{"formula": "In-Zn-O in the amorphous phase (In:Zn at. ratio 1:1)", "case": "O atom (bonded to 2 In and 2 Zn; 3.52 Å from the defect) at interstitial H (charge -1; as a hydroxyl; nearest metals Zn at 2.0 Å, In at 2.4 Å, In at 2.7 Å, In at 2.7 Å and In at 3.0 Å)", "xc": "DFT-r2SCAN", "remark": "not checked against measurements; a learned potential made the glass; metals trap two of the electrons, and in HSE06 such forms are almost never as stable as charge +1; without the cell's charged background, about 0.2 eV higher per unit of positive charge; with the core hole its sign may differ", "initial-state O 1s binding-energy shift (relative to its element's mean in the defect-free film) [eV]": 0.08, "initial-state O 1s binding-energy shift (relative to the same atom without the defect) [eV]": -0.10}
{"formula": "one Kr atom on free-standing graphene with a six-atom hole (one ring) whose 6 rim atoms are replaced by O", "xc": "HSE06-D3(BJ) on r2SCAN+rVV10 geometries", "remark": "r2SCAN+rVV10 missed its lab check on the few such cases measured; partly strain, at r2SCAN+rVV10's lattice constant", "energy relative to the free gas (at the transition state for passing through) [eV]": 0.68, "barrier to pass through the sheet from its physisorption well [eV]": 0.83}
{"formula": "gas-phase dissociation B(vinyl)Cl2⁻ → B(vinyl)Cl⁻ + Cl", "xc": "ωB97M-V//ωB97X-D3(BJ)", "remark": "not checked against measurements; a ground state's spin is unsure", "dissociation energy at 0 K [eV]": 5.16}
{"formula": "monoclinic HfO2", "xc": "optB88-vdW//rev-vdW-DF2", "remark": "not checked against measurements", "harmonic enthalpy of formation at 298 K (from solid Hf and O2 gas at 1 bar) [eV/atom]": -3.756}
{"formula": "the gas-phase dissociative ionization e⁻ + SbH2Br → SbH2⁺ + Br + 2 e⁻", "xc": "B2GP-PLYP-D3(BJ)//ωB97X-D3(BJ)", "remark": "not checked against measurements", "thermochemical threshold energy at 0 K [eV]": 11.28}
{"formula": "surface reaction CH3CCH* → CH3CC* + H* on the Ni-terminated δ-Ni2Si(100) surface (axes b < a < c)", "xc": "optB88-vdW//rev-vdW-DF2", "remark": "not checked against measurements", "reaction energy (each species adsorbed separately) [eV]": 0.46}
{"formula": "hydroxylated monoclinic ZrO2 (-111) surface with a bridging OH density of 4.5 nm⁻²", "case": "reaction O-H* + Zr(NMe2)4 → O-Zr(NMe2)3* + HNMe2 (Zr(NMe2)4 = tetrakis(dimethylamido)zirconium) at a full inhibitor layer of acetic acid (bound by AcOH + OH* → C2H3O2* + H2O; 4.5 per nm²), less one molecule per cell,, 1.33 nm² cell", "xc": "r2SCAN+rVV10", "remark": "not checked against measurements; an unconfirmed saddle", "transition-state energy (relative to the separated reactants) [eV]": -1.10, "activation barrier (from the adsorbed state) [eV]": 0.03, "shift of the transition-state energy by the inhibitor (inhibited less uninhibited surface, each at its best site) [eV]": 1.48}
{"formula": "reaction Al(CH3)ClF(a) → Al(CH3)F(a) + Cl(a) on Al-terminated γ-TiAl(110)", "xc": "harmonic transition-state theory on rev-vdW-DF2", "remark": "this method missed its lab check on barriers", "log10 of the forward rate constant in s⁻¹ (200 °C)": 10.2, "log10 of the forward rate constant in s⁻¹ (300 °C)": 10.6, "log10 of the forward rate constant in s⁻¹ (400 °C)": 11.0, "log10 of the backward rate constant in s⁻¹ (300 °C, per site at unit coverages)": 12.0, "log10 of the reaction probability per collision from the gas (300 °C)": 0.0}
{"formula": "Si(100)-(2×1), with one H on each dimer atom", "case": "reaction Si-H* + AlCl3 → Si-AlCl2* + HCl (ligand exchange on a hydrogen-ended surface), 1.18 nm² cell", "xc": "transition-state theory on RPBE//r2SCAN+rVV10", "remark": "not checked against measurements; the products lie above the transition state", "log10 of the rate of crossing the barrier in s⁻¹ (from the gas at 1 Torr, per free site, 100 °C)": -18.5, "log10 of the rate of crossing the barrier in s⁻¹ (from the gas at 1 Torr, per free site, 200 °C)": -14.1, "log10 of the rate of crossing the barrier in s⁻¹ (from the gas at 1 Torr, per free site, 300 °C)": -11.3, "log10 of the rate of crossing the barrier in s⁻¹ (from the gas at 1 Torr, per free site, 400 °C)": -9.3}
{"formula": "amorphous InGaZnO4 generated with a cooling rate of 270 K/ps", "case": "Ga atom (bonded to 4 O at 1.79 to 1.89 Å) (the higher in coupling of 2 such), defect-free, quenched sample 2", "xc": "LAK on r2SCAN geometries", "remark": "such values missed their lab check; a learned potential made the glass; the sign means little, as η is near 1", "quadrupole coupling C_Q of ⁷¹Ga [MHz]": 23.5}
{"formula": "amorphous In-Ga-Zn oxide (In:Ga:Zn = 4:2:3)", "case": "In atom (bonded to 5 O at 2.06 to 2.28 Å), defect-free, quenched sample 3", "xc": "LAK on r2SCAN geometries", "remark": "such values missed their lab check, which had only other elements; a learned potential made the glass", "quadrupole coupling C_Q of ¹¹⁵In [MHz]": 318}
{"formula": "zinc-blende BP", "case": "C substituting for B, charge +1, no free-carrier scattering, 1e20 defects/cm³", "xc": "PBEsol (partly with r2SCAN force constants) + T-matrix and Boltzmann transport", "remark": "the same calculation in r2SCAN missed its lab check on dopants that give free carriers", "reduction of the lattice thermal conductivity at 300 K [%]": 5.9, "added thermal resistivity at 300 K [m K/kW]": 0.13}
{"formula": "process Mo(O)H(g) + e⁻ → MoH(g) + O⁺(g) + 2e⁻", "xc": "r2SCAN-D4//ωB97X-D3(BJ)", "remark": "not checked against measurements", "thermochemical threshold energy at 0 K [eV]": 19.61}
{"formula": "amorphous 10:1:1 indium-gallium-zinc oxide", "case": "O atom (bonded to 3 In and 1 Ga; 3.83 Å from the defect) at interstitial H (charge -1; as H on metal; nearest metals In at 1.8 Å, In at 2.0 Å, Ga at 3.2 Å, In at 3.3 Å and Zn at 3.5 Å)", "xc": "DFT-r2SCAN", "remark": "not checked against measurements; a learned potential made the glass; usually not the lowest form at this charge; without the cell's charged background, about 0.2 eV higher per unit of positive charge; with the core hole its sign may differ", "initial-state O 1s binding-energy shift (relative to its element's mean in the defect-free film) [eV]": 0.44, "initial-state O 1s binding-energy shift (relative to the same atom without the defect) [eV]": 0.08}
{"formula": "the gas-phase dissociative ionization e⁻ + H2NO → NH2⁺ + O + 2 e⁻", "xc": "ωB97M-V//ωB97X-D3(BJ)", "remark": "not checked against measurements", "thermochemical threshold energy at 0 K [eV]": 15.02}
{"formula": "reaction NH3* + I* → NH2* + HI* on Si-terminated TaSi2(10-12)", "xc": "harmonic transition-state theory on rev-vdW-DF2", "remark": "this method missed its lab check on barriers; the surface itself rearranges", "log10 of the forward rate constant in s⁻¹ (200 °C, per site at unit coverages)": -1.7, "log10 of the forward rate constant in s⁻¹ (300 °C, per site at unit coverages)": 0.9, "log10 of the forward rate constant in s⁻¹ (400 °C, per site at unit coverages)": 2.7}
{"formula": "gas-phase reaction AlI2 → AlI + I", "xc": "ωB97M-V//PBE0-D3(BJ)", "remark": "not checked against measurements", "bond dissociation enthalpy at 298 K [kJ/mol]": 137.2, "Gibbs energy of reaction at 298 K and 1 bar [kJ/mol]": 107, "Gibbs energy of reaction at 500 K and 1 bar [kJ/mol]": 85, "Gibbs energy of reaction at 700 K and 1 bar [kJ/mol]": 64}
{"formula": "amorphous In-Ga-Zn oxide (In:Ga:Zn = 1:1:2)", "case": "Zn atom (bonded to 5 O; 2.50 Å from the defect) at interstitial H (charge -1; as a hydroxyl; nearest metals Zn at 2.4 Å, Zn at 2.5 Å, In at 2.7 Å, Zn at 2.8 Å and Zn at 3.3 Å)", "xc": "HSE06 on r2SCAN geometries", "remark": "such values missed their lab check; a learned potential made the glass; metals trap two of the electrons, and in HSE06 such forms are almost never as stable as charge +1; includes a lasting rearrangement of the glass", "quadrupole coupling C_Q of ⁶⁷Zn [MHz]": -33.7}
{"formula": "Ta(HF)NF2 on N-terminated ε-TaN(10-11)", "xc": "RPBE//rev-vdW-DF2", "remark": "the same calculation in rev-vdW-DF2 missed its lab check; some starts fell apart, so it may be short-lived", "formation energy (against Ta(s), HF(g), NH3(g) and H2(g)) [eV]": -4.43}
{"formula": "aqueous conversion of [Cd(NO3)(H2O)5]⁺ (distorted pentagonal bipyramidal, singlet, ligand bound by 2 O) to [Cd(NO3)(H2O)4]⁺ (octahedral, singlet, ligand bound by 2 O)", "case": "balanced by liquid water; ligand, in any protonation state: nitrate", "xc": "r2SCAN-D4/SMD//B3LYP-D4 with no outer waters", "remark": "not checked against measurements", "standard Gibbs energy change at 25 °C [kJ/mol]": 11.2}
{"formula": "freestanding anatase-phase (I41/amd) TiO2 nanosheet with (100) faces and 3 cation layers", "case": "bare", "xc": "one-shot HSE06 on r2SCAN+rVV10 orbitals and geometries", "remark": "not checked against measurements; it may have no barrier to the lower form; one-shot gaps come out too wide in this compound; only metastable; the k-mesh can miss a band edge", "electron affinity (from the bulk band edge, mean of both faces) [eV]": 3.70}
{"formula": "In-O bond breaking by HCl(aq) in In2O3 modeled as an In(OH)F(H2O)-OIn(OH)2(H2O) cluster", "case": "3 further explicit waters, etchant at 1 mol/L, its parts already together, a path on which the metal first binds the new group", "xc": "PBE0-D3(BJ)/SMD//B3LYP-D4", "remark": "this method missed its lab check; the metal has fewer neighbors than in many solids, so may react far more easily than its film; the metal may hold too few waters; ωB97M-V's barriers on metals are below measured ones; forms with a further bridge, which can be much lower, were left out", "Gibbs energy barrier at 25 °C (largest rise from the reactants or any minimum reached first) [kJ/mol]": 39.7, "log10 of the Eyring rate per bond in s⁻¹ (25 °C, 1 mol/L of preassociated etchant)": 5.8}
{"formula": "orthorhombic TiPtSi (titanium platinum silicide)", "sg": "Pnma, no. 62", "case": "r2SCAN structure, axes b < a < c", "xc": "r2SCAN + Boltzmann transport with a constant relaxation time", "remark": "this method missed its lab check on Hall coefficients for a constant mean free path; a component's sign depends on the scattering that is assumed", "ordinary weak-field Hall coefficient at 295 K (negative if electron-like) (field along a) [×10⁻¹⁰ m³/C]": -32.1, "ordinary weak-field Hall coefficient at 295 K (negative if electron-like) (field along b) [×10⁻¹⁰ m³/C]": 51.2, "ordinary weak-field Hall coefficient at 295 K (negative if electron-like) (field along c) [×10⁻¹⁰ m³/C]": 3.99, "ordinary weak-field Hall coefficient at 295 K (negative if electron-like) (averaged over directions) [×10⁻¹⁰ m³/C]": 7.72}
{"formula": "gaseous Hf(tBu)Cl3", "case": "name: (tert-butyl)trichlorohafnium", "xc": "r2SCAN-D4//ωB97X-D3(BJ)", "remark": "not checked against measurements", "vertical ionization energy [eV]": 8.70, "adiabatic ionization energy [eV]": 7.93, "vertical electron affinity [eV]": 0.19, "adiabatic electron affinity [eV]": 0.73, "anion vertical detachment energy [eV]": 1.79}